We ran PBEsol on CuV2S4 [Fd-3m] (at 1.5 GPa) and found that its net spin moment is 0.38 μ_B/atom. We ran revPBE on ordered Nb$_{0.5}$Ta$_{0.5}$VO$_4$ [Pm] ((001) plane strained biaxially by +1.5%, remaining dimensions unchanged) and found that its net spin moment is 0.33 μ_B/atom.